Zr2AgIn [P4/mmm], Pd substituting for Ag, 1 in 8
functional: r2SCAN+SOC
remark: doubtful: it includes the strain energy of another functional's geometry
substitution energy E_sub: -1.11 eV

chalcopyrite CuBSe2(110), d_slab = 9.3 Å
functional: WC
remark: doubtful: it includes the strain energy of another functional's geometry
surface energy σ: 0.39 J/m2